Simulation summary

At the MVS level, the (11$\bar{2}$0) face of AuBa$_3$ (R$\bar{3}$m, rhombohedral) (9.2 Å film) shows a theoretical band gap of 0.00 eV.
At the PBEsol level, the point defect Te$_{\mathrm{Se}}$ in a sheet of Se$_2$Ta (1 in 24) shows an E$_{vac}$ − E$_F$ of 5.38 eV.
At the PET-MAD-S 1.6 (machine-learned potential) level, the (001) face of Ni$_2$PdSn$_4$ (C2/m, monoclinic) (10.1 Å film) shows a surface formation energy of 1.03 J/m2.
According to PBEsol, the point defect Pb$_{\mathrm{Al}}$ (next to 4 Ag and 8 Al) in Ag$_6$Al$_5$ (Cm, monoclinic) (1 in 15) has a substitution energy E$_{sub}$ of 1.20 eV.
According to PET-OMat-S (machine-learned potential), the point defect V$_{\mathrm{Sr}}^{0}$ in AsBeHSr (P4/nmm, tetragonal) (32-atom cell, from the pure elements) has an E$_f$ of 4.55 eV.
According to HSE06, the (010) face of Ca$_3$Cu$_2$O$_5$ (Immm, orthorhombic) (7.6 Å film) (remark: doubtful: this k-mesh is coarse for a metal) has an electron affinity χ of 4.02 eV.
According to r2SCAN+SOC, the point defect V$_{\mathrm{Pd}}^{0}$ in AgCa$_3$Pd$_2$ (P4/mmm, tetragonal) (24-atom cell) has a density of electronic states g(E) within roughly 0.4 eV on either side of the Fermi level of 0.417 states/eV per atom.
According to HSE06, a (10-10) film of Y6MnSn2 (about 14 Å thick (on the ordered crystal's own axes), with Ge for the outermost Sn) has an E$_{vac}$ − E$_F$ of 2.73 eV.
According to r2SCAN+SOC, the point defect C$_{\mathrm{i}}^{0}$ in N$_4$VW$_3$ (Pmm2, orthorhombic) (32-atom cell) has a density of electronic states g(E) within roughly 0.4 eV on either side of the Fermi level of 0.423 states/eV per atom.
At the HISS level, the point defect V$_{\mathrm{At}}^{0}$ (2-fold site) in At$_4$Hf (P$\bar{1}$, triclinic) (30-atom cell) shows a theoretical electronic gap between occupied and empty levels of 1.307 eV, a M$_{tot}$ per cell of 1 Bohr magnetons and a maximum atom-resolved spin moment of 0.323 Bohr magnetons.
According to r²SCAN, Tl2MoO4 (C2) has an a of 10.45 angstrom, a unit-cell parameter b of 6.499 angstrom and a length of lattice vector c of 8.043 angstrom.
According to PBEsol, the point defect V$_{\mathrm{O}}^{0}$ in Br$_4$OTlW (C2/m, monoclinic) (28-atom cell, from the pure elements) (remark: doubtful: it includes the strain energy of another functional's geometry) has an E$_f$ of 5.65 eV.
According to r2SCAN+rVV10, LaO$_2$Te$_2$Y (Aea2, orthorhombic) (remark: doubtful: it includes the strain energy of another functional's geometry) has a formation energy referenced to the Cmce phases of LaTeO and YTeO of 12.13 meV atom⁻¹.
According to PBEsol, the (010) surface of Sr2AgZn (Amm2) (6.8 Å film) has a density of electronic states g(E) within roughly 0.2 eV on either side of the Fermi level of 0.766 states/eV per atom.
At the r²SCAN level, CrHf$_2$N$_4$Ti (I$\bar{4}$m2, tetragonal) (remark: doubtful) shows a density of electronic states g(E) within roughly 0.4 eV on either side of the Fermi level of 0.379 states/eV per atom.
According to r²SCAN, the point defect Co$_{\mathrm{Sn}}$ in Sb$_2$SnTe$_4$ (R$\bar{3}$m, rhombohedral) (1 in 4) (remark: doubtful: it includes the strain energy of another functional's geometry) has a substitution energy E$_{sub}$ of 1.30 eV.
At the r²SCAN level, the (010) face of BiO$_8$SbSc$_2$ (Cmmm, orthorhombic) (3.5 Å film) shows a surface formation energy of 1.05 J/m2.
According to r²SCAN, Ga$_4$InN$_3$PSb (Cm, monoclinic) has a density of electronic states g(E) within roughly 0.4 eV on either side of the Fermi level of 0.139 states/eV per atom.
According to PBEsol, As$_2$Co$_2$Mg (Fmmm, orthorhombic) has a net spin moment of 0.19 μB/atom.
According to HSE06, the point defect H$_{\mathrm{i}}^{0}$ in ordered AlP$_{0.875}$As$_{0.125}$ (Pm, monoclinic) (32-atom cell) has a theoretical largest energy gap near the Fermi level of 1.456 eV and a theoretical electronic gap between occupied and empty levels of 0.000 eV.
At the PBEsol level, the (100) face of Ir$_2$NiO$_6$ (P4$_2$/mnm, tetragonal) (4.4 Å film) shows a net spin moment of 0.18 μB/atom.
According to PBEsol+DMFT, Co$_3$Ni (R$\bar{3}$m, rhombohedral) has a max. long-lived d moment (PM state) of 0.823 Bohr magnetons, a largest instantaneous d-shell moment m$_{inst}$ of 1.633 Bohr magnetons and a QP mass enhancement of 2.218.
According to LDA, HgS$_3$Zn$_2$ (P3m1, trigonal) has a hole effective mass (harmonic mean over directions) of 0.296 m_0, a polycrystalline shear modulus in the Voigt-Reuss-Hill approximation of 23.41 GPa, an E$_{VRH}$ of 63.85 GPa, a second-order elastic constant C$_{11}$ of 108.8 GPa and a second-order elastic constant C$_{12}$ of 58.07 GPa.
According to PBEsol, the point defect Cl$_{\mathrm{O}}$ (5-fold site) in Cu$_2$La$_2$O$_5$ (Cm, monoclinic) (1 in 20) has a density of electronic states g(E) within roughly 0.4 eV on either side of the Fermi level of 0.361 states/eV per atom, a spin polarization near E$_F$ of -19.95 %, a M$_{tot}$ per cell of 2.381 Bohr magnetons and a maximum atom-resolved spin moment of 0.302 Bohr magnetons.